Calculated properties

N2H4* → 2 NH2* on CO-precovered Mo(110) (12.5 CO/nm²), simulation cell of 1.12 nm² in the surface plane; harmonic transition-state theory on RPBE//rev-vdW-DF2 (remark: any barrier to entering the layer is left out); log10(s_r) at 300 °C, with s_r the reactive sticking coefficient without blocking by the layer -18.1
clean Rh(100) surface after uptake of 10.5 Cl atoms/nm², removal of one surface atom as Rh(g), lateral cell area of 1.15 nm²; RPBE//r2SCAN+rVV10 (remark: not checked against measurements; an upper bound; r2SCAN+rVV10's magnetism here may be an artefact); removal energy of the most easily removed site found, with surface species providing any ligands 4.92 eV
monoclinic (P21/c) HfO2 with La on 6.25% of the cation sites and V on 6.25% of the cation sites, stress-free, one quasi-random Hf28La2V2O64 cell; r2SCAN+rVV10; monoclinic β angle 98.3 deg; cell volume divided by the number of cation sites 35.04 Å^3
zinc-blende GaAs (space group F-43m, no. 216), Ta interstitial, charge +2, spin 3/2, about Td symmetry, nucleus: As with 4 Ga at 2.37 to 2.47 Å, 5.05 Å from the atom with the most spin, mean of 4 alike; DD-PBE0 on HSE06 geometries (remark: the isotropic part lacks core polarization); ⁷⁵As isotropic hyperfine coupling constant a_iso 12.0 MHz; ⁷⁵As dipolar hyperfine coupling A_dip (A∥ = A_iso + 2A_dip) 0.44 MHz
the aqueous cleavage of the Zn-O bond of Zn(OH)(H2O)2-OIn(OH)2(H2O) (a cluster model of an oxide of In, Ga, Zn or Sn, such as IGZO or ITO) by HF with H3O⁺, 3 further explicit waters, etchant at 1 mol/L, its parts already together, an alternative to the lowest path found, a path on which the metal first binds the new group; ωB97M-V/SMD//B3LYP-D4 (remark: this method missed its lab check; the metal has fewer neighbors than in many solids, so may react far more easily than its film; the metal may hold too few waters; ωB97M-V's barriers on metals are below measured ones; forms with a further bridge, which can be much lower, were left out); Gibbs free energy barrier at 25 °C (largest rise from the reactants or any preceding minimum) 41.3 kJ/mol
reaction H2* → 2 H* on Si-precovered (8.9 nm⁻²), Si-terminated Mo3Si(110), simulation cell of 1.35 nm² in the surface plane; r2SCAN+rVV10//rev-vdW-DF2 (remark: the same calculation in rev-vdW-DF2 missed its lab check on clean surfaces' barriers; DFT didn't follow the whole path; it binds differently on the clean surface); transition-state energy relative to that on the clean surface, both referenced to the gas phase 0.49 eV
amorphous mixed oxide of indium, gallium and zinc in the atomic proportions 2:3:1, O atom (bonded to 3 Ga at 1.81 to 2.11 Å), no defects, quench #7; r2SCAN with semicore states (remark: such values missed their lab check; a learned potential made the glass); ¹⁷O NMR quadrupolar coupling parameter C_Q 5.39 MHz
elementary reaction TiF4(ads) + SiCl3(ads) → TiF3(ads) + SiCl3F(ads) on the Si/Ti-terminated (131) surface of C54-TiSi2 in the a < b < c setting; harmonic transition-state theory on rev-vdW-DF2 (remark: this method missed its lab check on barriers; further bonds break past the saddle); log10 of the forward rate constant in s⁻¹ at 200 °C, per site at unit coverages -2.1; log10 of the forward rate constant in s⁻¹ at 300 °C, per site at unit coverages 0.5; log10 of the forward rate constant in s⁻¹ at 400 °C, per site at unit coverages 2.3; log10 of the backward rate constant in site⁻¹ s⁻¹ at 300 °C and unit coverages 11.3
intermediate complex in the ligand exchange BBr3 + BCl3 → BBr2Cl + BBrCl2 in the gas phase, singlet, with both the reactant and the product bonds; PBE0-D3(BJ)//ωB97X-D3(BJ) (remark: not checked against measurements); enthalpy relative to the separated reactants at 298 K 48.0 kJ/mol
amorphous mixed oxide of indium, gallium and zinc in the atomic proportions 10:1:1, In atom (bonded to 5 O and 1 H; to 5 O without the defect; 2.02 Å from the defect) at two interstitial H from a split H2 (charge 0; as one H on metal and a hydroxyl; the metals nearest to either H are In at 1.9 Å, In at 2.0 Å, In at 2.5 Å, In at 2.6 Å and In at 2.7 Å); DFT-r2SCAN (remark: such values missed their lab check, which had only other elements; a learned potential made the glass; the sign means little, as η is near 1); ¹¹⁵In quadrupole coupling C_Q (eQV_zz/h) 211 MHz; EFG asymmetry parameter η 0.98
anatase TiO2(001) hydroxylated to 4.7 terminal OH groups/nm², surface Ti atom (bonded to 5 O, and to O of the adsorbate; 1.6 Å below the adsorbate-free surface's top heavy atom; one of 3 alike) beside intact adsorbed Hf(OMe)4, surface coverage 0.78 nm⁻²; HSE06 ΔSCF on r2SCAN+rVV10 geometries (remark: its lab check passed, but had no case like this; the real surface's full reconstruction is left out; less sure for a transition metal in a compound); ΔBE(Ti 2p3/2) vs. the substrate peak -0.10 eV
reaction Ru(cymene)(chd)* + O* → Ru(cyclo[C(CH(CH3)2)CHCHC(CH2)CHCH])(chd)* + OH* on Ru(0001) precovered with 7.5 O per nm², 1.59 nm² cell, chd: 1,3-cyclohexadiene, cymene: p-cymene; harmonic transition-state theory on rev-vdW-DF2 (remark: this method missed its lab check on clean surfaces' barriers; includes a transfer of charge that depends on the cell, and is probably overstated; may be too fast, as any rise to the separated fragments isn't counted); log10 of the forward rate constant in s⁻¹ at 200 °C, per site at unit coverages -2.0; log10 of the forward rate constant in s⁻¹ at 300 °C, per site at unit coverages 0.5; log10 of the forward rate constant in s⁻¹ at 400 °C, per site at unit coverages 2.2
O vacancy near the SiO2/polar-GaN interfaces, amorphous SiO2 on GaN(0001) (Ga face), interface no. 1, 2.5 Å from the interface into the SiO2; HISS (remark: one site in one model; shallow levels aren't counted; the defect moves or rebonds away from this site); preferred charge state in the p-type limit (Fermi level at the GaN VBM) 2 e; q(E_F = E_CBM), GaN 0.00 e
theta-Al2O3, N-H pair (N_O–H_i), charge +1, spin 1/2, on the O site with 3 Al at a mean 1.79 Å, about C1 symmetry, nucleus: Al with 3 O at 1.72 to 1.85 Å and 1 N at 1.82 Å, 1.82 Å from the atom with the most spin; r2SCAN on HSE06 geometries (remark: this charge is never the stable one; the isotropic part lacks core polarization); isotropic hyperfine parameter a for ²⁷Al -40.1 MHz; ²⁷Al anisotropic hyperfine constant b (A∥ = a + 2b) -0.78 MHz
initially bare monoclinic WO3(001), after adsorbing 3.7 HCl per nm², 1.08 nm² cell; r2SCAN+rVV10; number of back bonds broken in the simulation cell 0
Al3InP4 (space group P-43m, no. 215), Si incorporated on the P sublattice, atomically ordered alloy, growth limit most favourable to defect formation, silicon and phosphorus chemical potentials of 0 and -0.76 eV, respectively, measured from the elements; r2SCAN with HSE06 band edges (remark: not converged with the cell's size; the defect may not keep this charge in a larger cell; not checked against measurements); ΔE_f(q = +2) with the Fermi energy at the VBM 2.05 eV
surface step Si(CH3)2(CHCH2)* → Si(CH3)2* + CH2CH* on aluminum/copper-terminated η2-CuAl(001), cell axes b < c < a; RPBE//rev-vdW-DF2 (remark: not checked against measurements); reaction energy E_rxn, non-interacting separate adsorbates 0.69 eV
amorphous In-Zn-O with In:Zn = 1:2, Zn atom (bonded to 4 O; 3.68 Å from the defect) at an O vacancy holding two H (charge 0; as two H on metals; the missing O was bonded to 1 In and 3 Zn; nearest metals Zn at 1.8 Å, In at 1.8 Å, Zn at 2.2 Å, Zn at 2.7 Å and In at 3.2 Å); LAK on r2SCAN geometries (remark: such values missed their lab check; a learned potential made the glass); ⁶⁷Zn NQCC (C_Q) -19.6 MHz
sinoite (Si2N2O), B-P pair (B_Si–P_Si), charge +1, spin 1/2, about C1 symmetry, nucleus: P with 1 O at 1.56 Å and 3 N at 1.63 to 1.66 Å, part of the defect, 4.17 Å from the atom with the most spin; r2SCAN on HSE06 geometries (remark: not fully relaxed; the isotropic part lacks core polarization); isotropic component of the phosphorus-31 hyperfine tensor 3.27 MHz; ³¹P anisotropic hyperfine coupling constant b (A∥ = a + 2b) 0.75 MHz
V2AlC (space group P63/mmc), Li migration by the vacancy mechanism, on Al's site, paired with a vacancy of Al; DFT-r2SCAN (remark: not checked against measurements); solute–vacancy binding energy (positive = attractive) -0.12 eV
F-covered amorphous SiO2 (4.1 F atoms/nm²), etch step (*O)2SiF2 + CF3(g) → (*O)SiF2(CF3) + *O• (CF3• breaking the Si-O back bond, from the Si side; once the site has reacted with 1 HF), 1.45 nm² cell, Si site starting with 1.56 and 1.57 Å bonds to F and 1.60 and 1.60 Å bonds to O; HSE06-D3(BJ)//r2SCAN+rVV10 with a CCSD(T) cluster correction (remark: this method missed its lab check on barriers; one patch of a glass that a learned potential made; one site of one small amorphous model; semilocal DFT tends to lower or remove radicals' barriers; the surface is metastable, as it has a lower form); energy barrier from the adsorbed state 2.94 eV; transition-state energy relative to the separated reactants 2.76 eV; reverse barrier 0.32 eV; overall barrier (largest rise from any state to a later one) 2.94 eV
WO3(C2H4NO2)2²⁻ (aq), distorted octahedral, singlet, ligand bound by 2 amine N and 1 carboxyl O; ligand, in any protonation state: glycinate; B3LYP-D4/C-PCM with no outer waters; largest harmonic wavenumber 3544 cm⁻¹
Al4Sb3As (space group P-43m, no. 215), Mn incorporated on the Al sublattice, ordered structure, atoms exchanged with the bulk elements; DFT-HSE06 (remark: not converged with the cell's size; a hybrid suits this metal reservoir poorly; not checked against measurements); ΔE_f(q = 0) with the Fermi energy at the VBM 0.65 eV
amorphous mixed oxide of indium, gallium and zinc in the atomic proportions 3:1:1, In atom (bonded to 5 O at 2.07 to 2.28 Å), no defects, quench #5; r2SCAN with semicore states (remark: such values missed their lab check, which had only other elements; a learned potential made the glass); ¹¹⁵In quadrupole coupling C_Q (eQV_zz/h) 199 MHz